Compound  Symmetry  Case  Method  Remark  Result
reaction 13/3 Al(CH3)3(g) + TiI4(g) + 13/2 H2(g) → Al3Ti(s) + 4/3 AlI3(g) + 13 CH4(g)  -  -  optB88-vdW//rev-vdW-DF2  this method missed its lab check, putting depositions too far uphill  electronic reaction energy ΔE_r -8.70 eV; reaction free energy at 200 °C with each gas at 1 bar -7.83 eV; reaction free energy at 300 °C with each gas at 1 bar -7.88 eV; reaction free energy at 400 °C with each gas at 1 bar -7.87 eV
gaseous IrI(CO)2⁺  -  doublet, cation of: dicarbonyliodoiridium  ωB97X-D3(BJ)  -  lowest spin population on any one carbonyl ligand from Hirshfeld analysis 0.00; max Hirshfeld ρ_spin on one CO ligand 0.04
reaction AlH2(Cp)* → AlH(Cp)* + H* on Al-terminated RuAl(100)  -  -  RPBE//rev-vdW-DF2  this method puts whole depositions too far uphill  energy of reaction with all species adsorbed separately 0.66 eV
Ta2Be  I4/mcm  r2SCAN structure  r2SCAN with spin–orbit coupling  -  Sharvin conductance per unit area through the (001) plane 0.693 ×10¹⁵ S/m²; Sharvin conductance per unit area through the (100) plane 0.538 ×10¹⁵ S/m²; Sharvin conductance per unit area through the (110) plane 0.555 ×10¹⁵ S/m²; Sharvin conductance per unit area through the (101) plane 0.663 ×10¹⁵ S/m²; Sharvin conductance per unit area through the (111) plane 0.643 ×10¹⁵ S/m²
Pca2_1 ZrO₂ (111) slab in vacuum (5 cation layers)  -  bulk P along [001], NH-substituted surfaces (2 O replaced per 46 Å² on each)  r2SCAN+rVV10  not checked against measurements  total energy of the corresponding bulk phase relative to the bulk m-phase (P21/c) 34.8 meV per cation
subsurface interstitial C under the Ni/Si-terminated NiSi(111) surface  -  axes b < a < c, 1.3 C atoms/nm², most stable site 2.15 to 4.3 Å deep  rev-vdW-DF2  -  signed vertical distance of C above the clean slab's top atoms -2.82 Å; distance from the carbon atom to its nearest silicon neighbor 1.85 Å; distance from the carbon atom to its nearest nickel neighbor 1.96 Å; Bader effective charge of C -1.93 e
cyclo[CH₂CHCHCHCHCH] ring on the Ru/Si termination of CsCl-type RuSi(110)  -  -  optB88-vdW//rev-vdW-DF2  the same calculation in rev-vdW-DF2 missed its lab check  reaction energy of formation from gaseous CH₄ and gaseous H₂ 5.48 eV
gas-phase dissociative ionization e⁻ + Mo(CO)4(NMe3) → Mo(CO)3(NMe3) + CO⁺ + 2 e⁻  -  -  B2GP-PLYP-D3(BJ)//ωB97X-D3(BJ)  not checked against measurements  thermochemical threshold at 0 K 15.62 eV
polar Pca2₁ HfO₂ containing Ca on 3.12% of cation sites together with compensating O-site vacancies on 1.56% of O sites  -  (001) film, +2% biaxial strain, Hf₃₁CaO₆₃ SQS cell, homogeneous polarization switching via the tetragonal phase  DFT-LDA  not checked against measurements; the tetragonal structure is no minimum here, so the path may pass by others  ΔE(reversed − initial), same dopant site occupancy 12.2 meV per formula unit; ½ΔP on switching, c-axis component 46.7 μC/cm2
α-quartz SiO2  P3221  vacancy of Si, net spin 1 μB at charge -1 and 0 μB at charge -2, in a metastable form at charge -1  HISS  one charge is never the lowest (negative U); such values missed their lab check  photoluminescence linewidth at 0 K for recombination of a conduction-band electron with the defect in charge state -1 0.69 eV; spectral width of the emission at T = 0 K (h⁺ capture, initial q = -2) 0.69 eV
Mo  Im-3m  uniaxial deformation normal to the (111) planes, Poisson effect suppressed  r2SCAN meta-GGA  not checked against measurements; approximate; only a few wavevectors were tested  critical true stress σ_c (phonon instability occurs first) 34.9 GPa; engineering strain at which the crystal first becomes unstable in tension 14.8 %
the gas-phase reaction TaF2Cl3 → TaF2Cl2 + Cl  -  -  a collision-limit estimate on CCSD(T)//PBE0-D3(BJ)  not checked against measurements  log10(k∞,max/s⁻¹) at 200 °C -24.9; log10(k∞,max/s⁻¹) at 300 °C -17.5; log10(k∞,max/s⁻¹) at 400 °C -12.2
anatase polymorph of TiO₂ with substitution of 1 Ti by Gd and 1 O by F in every 8 formula units  -  T = 0 K, single domain, strain fixed at the zero-stress geometry, most favorable configuration found, SG Cm, ideal anatase cell axes, a ≤ b  r2SCAN+rVV10 with PBEsol's Born charges and ε∞  this method missed its lab check; the cell is polar, so this may be a frozen ferroelectric's response  ε_r along b between E = −1 and +1 MV/cm 107; electric-field-induced polarisation in the b direction under 1 MV/cm 9.42 μC/cm2; dielectric energy density at an applied field of 1 MV/cm in the b direction 3.92 J/cm³
an O vacancy near the interface of SiO2 on Si0.5Ge0.5(001) strained to Si  -  0.7 Å into the amorphous SiO2 from interface 2, at a site bonded to 2 Si  r2SCAN meta-GGA  one site in one model; one charge is only metastable; includes a wider rearrangement of the stack; the carrier is trapped on other atoms nearby; not converged with the cell's size; the same calculation in HSE06 missed its lab check  E(0/-2) − E_V, with E_V of Si₀.₅Ge₀.₅ 1.24 eV; E(-1/-2) − E_V, with E_V of Si₀.₅Ge₀.₅ 0.64 eV
RhSi  P2₁/c  crystal structure from r²SCAN, cell edges a, b, c in order of increasing length  r2SCAN with spin–orbit coupling + Boltzmann transport with a constant relaxation time  the same calculation in r2SCAN missed its lab check on Hall coefficients for a constant mean free path  ordinary Hall effect (OHE) coefficient averaged over orientations at 295 K (weak field, negative for electrons) 18.9 ×10⁻¹⁰ m³/C
indium-doped silicon (Fd-3m) with a substitutional dopant concentration of 9.2×10²⁰ cm⁻³ (1.85 at.%)  -  periodically repeated neutral dopants, lattice constants fixed at the undoped r2SCAN values, no SOC  r2SCAN meta-GGA  not checked against measurements  E_V − E_F (undoped host with the same number of holes in jellium) 0.286 eV